Calculated properties

The (110) facet of Ag2SiAs2 (#122) (d_slab = 7.2 Å) was studied in LDA (remark: doubtful: it includes the strain energy of another functional's geometry), where its specific surface energy equals 0.7 J/m2. Within PBEsol, the (11-20) facet of sodium magnesium copper fluoride NaMgCuF6 (#149) (d_slab = 10.3 Å) is found to have a specific surface energy of 0.6 J/m2. The (11-20) facet of intermetallic ScPtNiGa (#186) (d_slab = 10.4 Å) was studied in HSEsol (remark: doubtful: it includes the strain energy of another functional's geometry), where its specific surface energy equals 1.8 J/m2. Within PBEsol, the (111) facet of intermetallic PdIn2 (#225) (d_slab = 11.0 Å) is found to have a specific surface energy of 0.9 J/m2. Within HSE06, the (11-20) facet of barium lanthanum nickel arsenide BaLaNi2As2 (#164) (d_slab = 4.1 Å) (remark: doubtful: it includes the strain energy of another functional's geometry) is found to have a specific surface energy of 1.0 J/m2. The (110) facet of intermetallic RuIrCuAl (#99) (d_slab = 6.1 Å) was studied in HSE06 (remark: doubtful: it includes the strain energy of another functional's geometry), where its specific surface energy equals 2.3 J/m2. Within HSE06, the (100) facet of SrFe2NAs (#63) (d_slab = 5.8 Å) (remark: doubtful: it includes the strain energy of another functional's geometry) is found to have a specific surface energy of 0.0 J/m2. Within PBEsol, the (110) surface of MnFe3 (P4/mmm) (7.8 Å film) is found to have a specific surface energy of 3.0 J/m2.